Calculated properties

Calculations on YPdZnGe$_2$ (I$\bar{4}$m2, no. 119) with r2SCAN yield an interband ε2 (0.5 eV) of 1.4, an interband ε2 (0.75 eV) of 10, an interband ε2 (1 eV) of 46, an interband ε2 (1.25 eV) of 36, an interband ε2 (1.5 eV) of 28 and an interband ε2 (2 eV) of 17.
Calculations on ZnIn$_2$Cl$_4$ (P2$_1$/m, no. 11) with r2SCAN+rVV10 yield an electrons per atom (filled shells, Zn 3d) of 10, a band centre from the valence band top (filled shells, Zn 3d) of -6.15 eV, an electrons per atom (filled shells, In 5s) of 1.9, a band centre from the valence band top (filled shells, In 5s) of -1.98 eV, an electrons per atom (filled shells, In 5p) of 0.8 and an electrons per atom (filled shells, Cl 3p) of 5.5.
With r2SCAN, we obtain for MgMnGa$_2$ (P4/mmm, no. 123) a formation energy of -0.14 eV per atom.
Calculations on Tl$_2$ThU$_3$O$_{12}$ (R$\bar{3}$m, no. 166) with r2SCAN yield a volume of 20.7 Å³ per atom.